| Crystal | Space group | measured | Method | Computed bandgap energy [eV] |
|---|---|---|---|---|
| lambda-ditantalum pentoxide | - | Ta2O5 (phase not stated): band gap = 4.2 eV (300 K) | HSE | 3.75 |
| Ti2Ni2InSb | P-4m2 | - | r²SCAN | 0.48 |
| orthorhombic Sr2PdH6 | #69 | - | r²SCAN | 1.80 |
| hexagonal LaIr3Zn2 | #191 | - | r²SCAN | 0.00 |